A Zn atom (neighbours O at 1.93, 1.94, 1.99 and 2.05 Å; nearest metal Zn at 2.68 Å; 2.5 Å from the defect) at interstitial H (charge +1; as a hydroxyl; nearest metals Ga at 2.4 Å, Zn at 2.5 Å, Ga at 2.6 Å, Ga at 3.0 Å and Ga at 3.1 Å) in amorphous ternary oxide containing gallium and zinc in a mole ratio of 2 to 1 was studied in r2SCAN ΔSCF (remark: not checked against measurements; a learned potential made the glass; without the cell's charged background, about 0.2 eV higher per unit of positive charge), where its core-level Zn 2p binding-energy shift (relative to its element's mean in the defect-free film) equals 0.13 eV.